Calculated properties

C(ads) as an atomic adsorbate on Al-terminated Al3Ti(110) by rev-vdW-DF2 -> net Bader charge on the adsorbate -2.43 e, work function change on adsorption (one adsorbate per 1.4 nm²) 0.01 eV, highest harmonic wavenumber of the adsorbate 540 cm-1
amorphous Ta2O5 with 4.7 OH per nm², tetraisopropoxohafnium adsorbed, 1.27 nm² cell, gas at 10 Pa by transition-state theory on optB88-vdW//r2SCAN+rVV10 (remark: not checked against measurements; one patch of a glass that a learned potential made; the adsorbed molecule has a nearly broken bond; the slab has a lower form) -> log10 of the equilibrium fractional coverage by the intact molecule, ignoring reactions (250 °C) 0.0
adsorbed NH on the Si/Ti-terminated (0001) surface of Ti5Si3, slab cell with a surface area of 1.44 nm² by optB88-vdW//rev-vdW-DF2 (remark: not checked against measurements; the program warned about an electronic state) -> mean formation energy per adsorbate (0.7 per nm², against NH3(g) and H2(g)) -2.06 eV
atomic Ru incorporated interstitially in a-C:H ([H] = 36 at.%), for q = +1, averaged over cells with only the lowest-energy site of each counted by r2SCAN (remark: this method missed its lab check; the glass is a bond-switching model) -> distance from Ru to its nearest atom 2.05 Å
a-Ga-Zn-O (cation ratio Ga:Zn = 1:5), Ga atom (with a share of the trapped electrons; neighbours O at 1.93, 1.99, 2.01 and 2.08 Å; nearest metal Zn at 2.39 Å; 2.26 Å from the defect) at an O vacancy holding one H (charge -1; as H on metal; the missing O was bonded to 1 Ga and 3 Zn; nearest metals Zn at 1.4 Å, Zn at 1.9 Å, Zn at 2.0 Å, Ga at 2.3 Å and Zn at 3.3 Å) by r2SCAN (remark: such values missed their lab check; a learned potential made the glass; it may ionize in a larger cell; metals trap two of the electrons, and in HSE06 such forms are almost never as stable as charge +1) -> quadrupole coupling C_Q of ⁷¹Ga -21.0 MHz, field-gradient asymmetry η 0.61
H2 adsorbed on the amorphous SiO2 surface carrying 4.1 OH per square nanometre, associative (non-dissociative) adsorption at 0.69 nm⁻² by r2SCAN+rVV10 (remark: one small patch, and a learned potential made the glass; the surface is metastable, as it has a lower form) -> net Bader charge on the adsorbate 0.01 e, vacuum level shift on adsorption 0.03 eV
amorphous InGaZnO_x (In/Ga/Zn molar ratio 2/1/2), O atom (bonded to 2 In and 2 Zn; 3.20 Å from the defect) at an O vacancy (charge +2; the missing O was bonded to 2 Ga and 1 Zn; nearest metals Zn at 2.1 Å, Ga at 2.3 Å, Ga at 2.8 Å, Zn at 3.1 Å and In at 3.1 Å) by LAK on r2SCAN geometries (remark: such values missed their lab check; a learned potential made the glass) -> quadrupole coupling C_Q of ¹⁷O -2.86 MHz
bare TiN(100), bis(ethylcyclopentadienyl)ruthenium adsorbed on a full inhibitor layer of trichloro(propyl)silane (bound by Si(nPr)Cl3 → SiC3H7Cl2* + Cl*; 1.7 per nm²), less one molecule per cell,, 1.78 nm² cell by transition-state theory on r2SCAN+rVV10 (remark: not checked against measurements; with estimated vibrations) -> Arrhenius activation energy of molecular desorption (250 °C) 1.53 eV, log10 of the prefactor of molecular desorption in s⁻¹ (250 °C) 18.2, log10 of the rate constant of molecular desorption in s⁻¹ (150 °C) 0.0, log10 of the rate constant of molecular desorption in s⁻¹ (250 °C) 3.5, log10 of the rate constant of molecular desorption in s⁻¹ (350 °C) 5.8
reaction SiBr2Cl* → SiBr2* + Cl* on Si-terminated ZrSi2(021) (axes c < a < b) by rev-vdW-DF2 (remark: the saddle has no imaginary mode on a rigid slab; the surface itself rearranges) -> Cl-Si distance in the transition state (breaking bond) 2.44 Å, net Bader charge on the adsorbate in the transition state -0.77 e, zero-point correction to the forward barrier -0.03 eV
amorphous InGaZnO_x (In/Ga/Zn molar ratio 1/3/6), O atom (neighbours Ga at 1.86 Å (which has 4 O), Ga at 1.98 Å (4 O), Zn at 2.06 Å (4 O), Zn at 2.08 Å (4 O); 3.01 Å from the defect) at an O vacancy (charge 0; the missing O was bonded to 2 Ga and 1 Zn; nearest metals Ga at 1.3 Å, Ga at 1.7 Å, Zn at 2.3 Å, Ga at 3.1 Å and Zn at 3.1 Å) by HSE06 ΔSCF on r2SCAN geometries (remark: not checked against measurements; a learned potential made the glass) -> core-level O 1s binding-energy shift (relative to its element's mean in the defect-free film) 1.32 eV
phosphosilicate glass with one P to eight Si (modelled as Si32P4O74), one HF molecule by transition-state theory on r2SCAN+rVV10 (remark: not checked against measurements; the glass is a bond-switching model; may hold only below about 10^-1 Pa; uncertain by an order of magnitude or more; a real film may be far more permeable; in some cells a lower path may be missing) -> log10 of the permeability in mol/(m s Pa) (dilute gas, 25 °C, median over 5 cells) -13.8
a-InGaZnO4 (low density, 4.75 g/cc), Ga atom (bonded to 4 O at 1.82 to 1.91 Å), defect-free, melt-quenched sample 6 by HSE06 on r2SCAN geometries (remark: such values missed their lab check; a learned potential made the glass) -> quadrupole coupling C_Q of ⁷¹Ga 17.4 MHz
gaseous SiH3(OH)⁺, doublet, cation of: silanol by ωB97X-D3(BJ) -> shortest Si-H distance (center to ligand) 1.457 Å, longest Si-H distance (center to ligand) 1.579 Å, Si-O distance 1.578 Å, smallest H-Si-H angle 64 degrees, largest H-Si-H angle 118 degrees, smallest H-Si-O angle 115 degrees
OH/H-terminated Ge(100)-(2×1) (one of each per dimer, all OH on the same side of the dimer row), band of the Ge-O stretch of OH bonded to Ge (2 modes per cell) at the reacting site after the step O-H* + SiMe3(NMe2) → O-SiMe3* + HNMe2, 1.3 nm² per periodic cell by PBEsol (remark: not checked against measurements; the product may have lower forms; rough, from few k-points) -> infrared intensity (per cell, summed over both in-plane directions) 66 km/mol
indium-doped SiGe (F-43m) with a dopant concentration of 7.3×10²⁰ atoms/cm³ (3.12% of the silicon replaced), atomically ordered alloy, neutral dopants on a regular lattice, r2SCAN cell of the dopant-free crystal, SOC off by HSE06 on r2SCAN geometries (remark: not checked against measurements) -> Fermi level below the valence band edge 0.270 eV, Fermi level below the conduction band edge 1.220 eV
Mo(110) slab with a single Ga-for-Mo substitution at 2.1 Å depth by rev-vdW-DF2 -> height of Ga above the clean surface's top atoms -2.14 Å, displacement of Ga from the lattice site 0.02 Å, distance from Ga to the nearest Mo 2.73 Å, Bader charge of Ga -0.12 e, largest displacement of a host atom 0.09 Å